DFT results

| Formula | Space group | Case | Theory | Result |
|---|---|---|---|---|
| barium aluminum bismuth oxide (Ba2AlBiO6) | R-3 | on the lattice of Ba2ScBiO6 | HSE06 | computed Eg^dir 0.611 eV |
| CuAgGa2S2Se2 | P1 | - | r2SCAN | cell volume per atom 21.6 Å³ per atom |
| barium calcium oxide (BaCa3O4) | P4/mmm | - | LDA | ΔEf -3.14 eV per atom |
| CdGaSbS | R3m | -2.4% biaxial strain in the (11-20) plane | PET-MAD-S 1.6 (machine-learned potential) | cell volume per atom 26.3 Å³ per atom |